DFT results

Mg6 S8 Zr1 (I4/mmm, #139), P-for-S substitution (PS) (6-fold site), substituted fraction x = 1/16
functional: DFT-HSE06
remark: doubtful
theoretical largest eigenvalue gap in the neighborhood of the Fermi level: 1.966 eV
net magnetic moment of the simulation cell (spin only): 1 μB
max. atomic spin moment m_s: 0.300 μB

Se1 Th1, (110)-oriented film, roughly 10 Å in thickness, outermost Th sites occupied by La
functional: DFT-r2SCAN
DOS near E_F (about ±0.2 eV): 0.607 states/eV per atom

LiGeBiTe3 (P3m1), (11-20) surface, 8.5 Å film
functional: DFT-r2SCAN
theoretical bandgap energy: 1.04 eV

Au1 Fe1 Zn1 (P4/nmm, #129), (110)-oriented surface, 8.3 Å slab
functional: WC
magnetization M: 0.81 Bohr magnetons per atom

PVS4 (P-1), neutral V vacancy, 36-atom cell
functional: rVV10
average outward displacement of the defect's nearest neighbors: 0.082 angstrom
maximum host-atom displacement Δr_max: 0.469 angstrom

Ba2 Zn1 (I4/mmm, #139), Mg-for-Zn substitution (MgZn), substituted fraction x = 1/9
functional: r2SCAN+rVV10+SOC
DOS near E_F (about ±0.4 eV): 0.932 states/eV per atom

BaSrSi (F-43m), (110) surface, 13.6 Å film
functional: N12-SX
valence band maximum below the vacuum level: 2.54 eV

Mn1 O6 Sb2 (P-31m, #162), (11-20)-oriented surface, 5.2 Å slab
functional: DFT-r2SCAN
remark: doubtful: the cell's symmetry or starting geometry may have kept it from a lower structure
magnetization M: 0.33 Bohr magnetons per atom

Se2 Sn1 Te2 Ti1 (P2/m, #10), freestanding sheet, layer count 1
functional: r2SCAN+D3(BJ)
cleavage energy: 0.35 J/m^2

Co4 Pt3 (I4/mmm, #139), (101)-oriented surface, 7.9 Å slab
functional: DFT-r2SCAN
work function Φ: 4.83 eV

ordered Hf0.75Zr0.25Se1.5Te0.5 (P2/m, #10), neutral Hf on the Te site (HfTe), supercell size: 24 atoms
functional: rev-vdW-DF2
DOS near E_F (about ±0.4 eV): 0.414 states/eV per atom

CdAs2 (I4122), Pt substituting for As, 1 in 16
functional: EV93
theoretical largest eigenvalue gap in the neighborhood of the Fermi level: 0.319 eV
theoretical energy gap between occupied and unoccupied states: 0.000 eV
experiment: undoped CdAs2 (tetragonal, I4122): band gap 1.0 eV

Mg1 Pt2 Si2 Y1 (P-3m1, #164), (11-20)-oriented surface, 4.2 Å slab
functional: DFT-r2SCAN
DOS near E_F (about ±0.2 eV): 0.567 states/eV per atom

Mn1 O4 W1 (Cmcm, #63), neutral W self-interstitial (W_i), 36-atom supercell, elemental reference states
functional: DFT-PBEsol
remark: not the ground state
E_f: 4.59 eV

Al2 Nb1 Rh1 Ru2 (P4mm, #99)
functional: DFT-HSE06
theoretical bandgap energy: 0.00 eV

Y6BS5 (C2/m), neutral S interstitial, 36-atom cell
functional: DFT-r2SCAN
maximum host-atom displacement Δr_max: 0.794 angstrom

Cr1 K1 O6 Os1 (P312, #149), (11-20)-oriented surface, 5.1 Å slab
functional: DFT-r2SCAN
remark: not the ground state
magnetization M: 0.11 Bohr magnetons per atom

Ag6 Al1 Cu5 (Amm2, #38), neutral B interstitial (B_i), 36-atom supercell, elemental reference states
functional: BLYP
remark: doubtful: it includes the strain energy of another functional's geometry
E_f: 1.83 eV

Ge1 O8 Ti1 Zr2 (Imm2, #44), neutral O self-interstitial (O_i), supercell size: 36 atoms
functional: DFT-HSE06
theoretical largest eigenvalue gap in the neighborhood of the Fermi level: 4.298 eV
theoretical energy gap between occupied and unoccupied states: 4.298 eV

Sc2CoSi2 (P4/mbm), neutral Si vacancy, 30-atom cell, from the pure elements
functional: DFT-r2SCAN
E_f: 3.39 eV

ordered Mg0.25Zn0.75S0.75Te0.25 (Pm, #6), Li-for-Zn substitution (LiZn) (site 3 of 3), 8.33% Li substitution
functional: B3PW91
theoretical largest eigenvalue gap in the neighborhood of the Fermi level: 1.857 eV
theoretical energy gap between occupied and unoccupied states: 0.000 eV

Ga2 Se1 Si1 (I-42d, #122)
functional: DFT-PBEsol
V/N: 23.3 A^3/atom

YScPd2Ga2 (P-3m1)
functional: DFT (LDA)
remark: doubtful: it includes the strain energy of another functional's geometry
formation energy from the elements: -0.90 eV per atom

Nb4VRu (P4/mmm), (110) surface, 11.2 Å film
functional: r2SCAN+SOC
remark: doubtful
DOS near E_F (about ±0.2 eV): 0.957 states/eV per atom

Bi1 C1 Hf2 (P63/mmc, #194), (11-20)-oriented surface, 6.8 Å slab
functional: r2SCAN+SOC
work function Φ: 3.95 eV

B4PAsSb2 (Pmm2), neutral P-on-Sb antisite (site 1 of 2), 64-atom cell
functional: DFT-r2SCAN
average outward displacement of the defect's nearest neighbors: -0.218 angstrom
maximum host-atom displacement Δr_max: 0.234 angstrom

Ga6PAs4Sb (Pmm2), Si substituting for As (site 3 of 4), 1 in 8
functional: DFT-HSE06
theoretical largest eigenvalue gap in the neighborhood of the Fermi level: 1.010 eV
theoretical energy gap between occupied and unoccupied states: 0.000 eV

Na1 O3 Ru1 (C2/m, #12)
functional: vdW-DF2
DOS near E_F (about ±0.4 eV): 0.511 states/eV per atom

Mg6InGa5 (C2/m), (010) surface, 6.4 Å film
functional: DFT (LDA)
DOS near E_F (about ±0.2 eV): 0.497 states/eV per atom

Ca3Mg2Au3 (P-31m), neutral Ca-on-Au antisite, 48-atom cell, from the pure elements
functional: r2SCAN+D3(BJ)
remark: doubtful: it includes the strain energy of another functional's geometry
E_f: 2.53 eV

Pd4 Zr3 (R-3, #148), In-for-Pd substitution (InPd) (site 2 of 3), substituted fraction x = 1/16
functional: AM05
remark: doubtful: it includes the strain energy of another functional's geometry
substitution energy E_sub: 0.89 eV

Y4IrSi7 (Cmcm), far pair
functional: optB88-vdW
remark: doubtful: it includes the strain energy of another functional's geometry
energy of the pair relative to the two isolated defects: 0.722 eV